Simulation summary

Mg₆Ag₁₀Zn in P3̄1m
functional: DFT (r2SCAN)
volume-normalized absorption cross section of a small nanosphere in water (400–700 nm): 16 μm²/μm³
volume-normalized absorption cross section of a small nanosphere in water (700–1350 nm): 1.5 μm²/μm³